Calculations on Mg$_{4}$Ir$_{2}$SnGe [P-6m2] with DFT-r2SCAN yield a Fermi-level density of states of 0.33 per eV per atom. With DFT-HSE06, we obtain for C13H18N2O5 [P21] a theoretical bandgap energy of 4.69 eV. With r2SCAN+rVV10, we obtain for AgMnTe$_{2}$ [P2$_{1}$/m] a mean Bader effective charge Q$_{B}$ of Ag of 0.11 e, a mean Bader effective charge Q$_{B}$ of Mn of 0.96 e and a mean Bader effective charge Q$_{B}$ of Te of -0.54 e. Calculations on Cu10Sn3 [P63/m] with DFT-r2SCAN yield a bulk resistivity times mean free path along the axis where the product is largest of 14.5 ×10⁻¹⁶ Ω m². With DFT-r2SCAN, we obtain for V$_{4}$AlGeC$_{2}$ [P-6m2] a CIELAB lightness of 75, a CIELAB red-green coordinate a* of 0.00, a b* value of 0.00 and a CIE 1976 a,b chroma of 0.00. Calculations on Y$_{8}$PSe$_{4}$S$_{3}$ [R-3m] with DFT-r2SCAN yield an electric field gradient V$_{zz}$ at P of -0.08 ×10²¹ V/m², a P-site field-gradient asymmetry parameter of 0.00, an electric field gradient V$_{zz}$ at S of -0.39 ×10²¹ V/m², a S-site field-gradient asymmetry parameter of 0.97, a size of the S NMR quadrupolar coupling C$_{Q}$ of 0.654 MHz and a highest zero-field quadrupole resonance frequency of the S nuclei of 0.374 MHz. Calculations on IrInH6 [C2] with DFT-HSE06 yield a theoretical direct gap E$_{g}$^dir of 4.65 eV, a theoretical E$_{gap}$ with SO coupling of 3.36 eV and a theoretical lowest direct energy gap with spin–orbit effects of 4.47 eV. With DFT-r2SCAN, we obtain for Ta$_{3}$MoMn$_{2}$ [P4/mmm] a free-carrier plasma frequency of 4.83 eV, a square root of the mean-square Fermi velocity of 4.84 ×10⁵ m/s, a ρ·λ of 11.7 ×10⁻¹⁶ Ω m², a ħω_p,min of 3.94 eV, a maximum plasma energy ħω_p of 5.21 eV and a product of bulk resistivity and mean free path (ρ$_{0λ}$) along the optimal axis of 10.4 ×10⁻¹⁶ Ω m². With DFT-r2SCAN, we obtain for BaSnO$_{3}$ [R-3] an electric field gradient V$_{zz}$ at Ba of 2.06 ×10²¹ V/m², a Ba-site field-gradient asymmetry parameter of 0.00, a size of the Ba NMR quadrupolar coupling C$_{Q}$ of 11.7 MHz, a highest zero-field quadrupole resonance frequency of the Ba nuclei of 5.87 MHz, an electric field gradient V$_{zz}$ at Sn of 0.58 ×10²¹ V/m² and a Sn-site field-gradient asymmetry parameter of 0.00. With r2SCAN+rVV10, we obtain for wurtzite InSb an occupied Sb 5p band center relative to the valence band maximum of -2.59 eV. With DFT-r2SCAN, we obtain for Ba$_{3}$CaTa$_{2}$O$_{9}$ [P-3m1] a conduction-band effective mass of 0.88 mₑ. Calculations on La4YSe7 [Cm] with r2SCAN+rVV10 yield a La 5d orbital occupancy per atom of 1.8, a La 4f orbital occupancy per atom of 0.2, a centroid of the occupied La 4f PDOS (E$_{F}$ = 0) of -3.07 eV, an Y 4d orbital occupancy per atom of 1.8, a Se 4p orbital occupancy per atom of 4.6 and a centroid of the occupied Se 4p PDOS (E$_{F}$ = 0) of -3.77 eV. Calculations on CsLi2I3 [Cmcm] with r2SCAN+rVV10 yield a Cs 5p orbital occupancy per atom of 6.0, an occupied Cs 5p band center relative to the valence band maximum of -7.26 eV, an I 5p orbital occupancy per atom of 5.7 and an occupied I 5p band center relative to the valence band maximum of -1.04 eV. With DFT-r2SCAN, we obtain for Ca2Pt9Al16 [Immm] a reflectivity (450 nm) of 43 %, a reflectivity (550 nm) of 51 %, a reflectivity (633 nm) of 62 % and a reflectivity (650 nm) of 64 %. Calculations on La8InGa2 [C2/m] with DFT-r2SCAN yield an absorptive part of the interband relative permittivity at 3 eV of 9.3 and an absorptive part of the interband relative permittivity at 5 eV of 4.6. Calculations on TlSr2MnO5 [P4/mmm] with r2SCAN+U yield a conduction-band effective mass of 0.59 mₑ.